Calculations on Mn substituting for Fe in TaVFe4 [F-43m] (1 in 16) with GGA-PBEsol (remark: doubtful) yield a lattice constant a of 6.574 Å, an average distance from the impurity site to the 6 nearest atoms of 2.314 Å and a relative change in volume per atom of -0.064 %.
Calculations on a Cd atom occupying a Nb lattice site (CdNb) in alpha-NbPd3 (1 out of 9) with r²SCAN yield an energy of substitution of 0.41 eV.
With MACE-MPA-0 (machine-learned potential), we obtain for Ca1 O5 Sr4 [I4/m, tetragonal] a V/N of 16.9 Å³ per atom.
With HSE, we obtain for the (010) surface of TaVGe [Pnma] (3.4 Å film) (remark: doubtful: it includes the strain energy of another functional's geometry) a surface energy γ of 2.62 J m-2.
With HISS, we obtain for a (110)-oriented surface of Hg1 K2 Te2 [C2/m, monoclinic] (slab thickness = 14.6 Å) an EA of 1.32 eV.
With r²SCAN, we obtain for a Fe atom occupying an In lattice site (FeIn) in B2 RhIn (1 out of 16) a density of states within about 0.4 eV of the Fermi energy of 0.489 states/eV per atom, a spin polarization around the Fermi energy of -6.47 %, a total spin moment per cell of 4.548 μ_B and a largest atomic spin magnetic moment of 3.501 μ_B.
Calculations on the (110) surface of Ba2HoTaO6 [Fm-3m] (11.9 Å film) with PET-OMat-S (machine-learned potential) yield a surface energy γ of 1.22 J m-2.
Calculations on a Fe atom occupying a Mn lattice site (FeMn) in Mn2 O3 Ra1 [C2/m, monoclinic] (1 out of 12) with MS0 yield a total spin moment per cell of 1 μ_B and a largest atomic spin magnetic moment of 4.385 μ_B.